Calculated properties

* lead hexacyanoferrate(II) in P-3, #147, compare: mixture: LDA against the same mixture ΔE<sub>LDA</sub> vs. competing-phase mixture 257 meV per atom
* RbBiTi2O6 in R3m, compare: mixture: LDA against the same mixture ΔE<sub>LDA</sub> vs. competing-phase mixture 40 meV per atom
* Ba<sub>2</sub>InO<sub>2</sub>N in Cmc2<sub>1</sub>, #36, compare: mixture: LDA against the same mixture ΔE<sub>LDA</sub> vs. competing-phase mixture 75 meV per atom
* CaEr6Ir2Po2 in Imm2, compare: mixture: LDA against the same mixture relaxed again ΔE<sub>LDA</sub> vs. competing-phase mixture 62 meV per atom
* ordered YSb<sub>0.5</sub>As<sub>0.5</sub> in R-3m, #166, compare: mixture: LDA against the same mixture ΔE<sub>LDA</sub> vs. competing-phase mixture 16 meV per atom
* BaBiAlS<sub>4</sub> in P2<sub>1</sub>/c, #14, compare: mixture: LDA against the same mixture ΔE<sub>LDA</sub> vs. competing-phase mixture 45 meV per atom
* Sr<sub>4</sub>GeO<sub>6</sub> in R-3c, #167, compare: mixture: LDA against the same mixture ΔE<sub>LDA</sub> vs. competing-phase mixture 49 meV per atom
* cubic perovskite ScRh<sub>3</sub>B, compare: mixture: LDA against the same mixture ΔE<sub>LDA</sub> vs. competing-phase mixture -14 meV per atom
* Ba<sub>3</sub>Y<sub>2</sub>UO<sub>9</sub> in P6<sub>3</sub>/mmc, #194, compare: mixture: LDA against the same mixture ΔE<sub>LDA</sub> vs. competing-phase mixture 69 meV per atom
* TmPd2Sb in Fm-3m, compare: mixture: LDA against the same mixture ΔE<sub>LDA</sub> vs. competing-phase mixture 91 meV per atom
* CsMnTe<sub>2</sub> in I-4m2, #119, compare: mixture: LDA against the same mixture ΔE<sub>LDA</sub> vs. competing-phase mixture 147 meV per atom
* Ni7In2Si8O26 in P1, compare: mixture: LDA against the same mixture ΔE<sub>LDA</sub> vs. competing-phase mixture 59 meV per atom
* Mo2GaC MAX phase in P63/mmc, compare: mixture: LDA against the same mixture ΔE<sub>LDA</sub> vs. competing-phase mixture 26 meV per atom
* Li<sub>4</sub>In in R-3m, #166, compare: mixture: LDA against the same mixture ΔE<sub>LDA</sub> vs. competing-phase mixture 4 meV per atom
* K<sub>2</sub>AgF<sub>6</sub> in C2/m, #12, compare: mixture: LDA against the same mixture ΔE<sub>LDA</sub> vs. competing-phase mixture -75 meV per atom
* HgTi<sub>4</sub>TaF<sub>4</sub> in R3m, #160, compare: mixture: LDA against the same mixture ΔE<sub>LDA</sub> vs. competing-phase mixture 71 meV per atom
* Cu<sub>3</sub>ScAl<sub>4</sub>O<sub>12</sub> in Im-3, #204, compare: mixture: LDA against the same mixture ΔE<sub>LDA</sub> vs. competing-phase mixture 25 meV per atom
* SrCoOSe in P6<sub>3</sub>mc, #186, compare: mixture: LDA against the same mixture ΔE<sub>LDA</sub> vs. competing-phase mixture 77 meV per atom
* CsTcH8 in Cc, compare: mixture: LDA against the same mixture ΔE<sub>LDA</sub> vs. competing-phase mixture -19 meV per atom
* Li5Ga2 in R-3m, compare: mixture: LDA against the same mixture ΔE<sub>LDA</sub> vs. competing-phase mixture -4 meV per atom
* TiMoB<sub>4</sub> in P6/mmm, #191, compare: mixture: LDA against the same mixture ΔE<sub>LDA</sub> vs. competing-phase mixture 55 meV per atom
* LaPt4Cd in F-43m, compare: mixture: LDA against the same mixture ΔE<sub>LDA</sub> vs. competing-phase mixture -57 meV per atom
* MgCoIO<sub>6</sub> in P312, #149, compare: mixture: LDA against the same mixture ΔE<sub>LDA</sub> vs. competing-phase mixture -50 meV per atom
* ordered W<sub>0.5</sub>Mo<sub>0.5</sub>Te<sub>2</sub> in Pmma, #51, compare: mixture: LDA against the same mixture ΔE<sub>LDA</sub> vs. competing-phase mixture 6 meV per atom